First-principles data

| Formula | Symmetry | Theory | Result |
|---|---|---|---|
| Au3TiTe4 (gold titanium telluride) | P-43m, #215 | r2SCAN | Eliashberg coupling constant λ 0.75; partial λ of the lowest three phonon branches relative to λ_tot 22 %; superconducting critical temperature Tc 2.0 K; Tc (anisotropic) 2.1 K; McMillan superconducting critical temperature 2.3 K; critical temperature Tc estimated with the Allen–Dynes equation 2.4 K |
| Ti4GeSi7 | I2_12_12_1, #24 | r2SCAN | Eliashberg coupling constant λ 0.30; partial λ of the lowest three phonon branches relative to λ_tot 7 %; superconducting critical temperature Tc 0.00 K; Tc (anisotropic) 0.00 K; Sommerfeld constant γ including the electron-phonon factor (1 + λ) 14 mJ/(K² mol of formula units); density of states at the Fermi level for both spins 0.37 per eV per atom |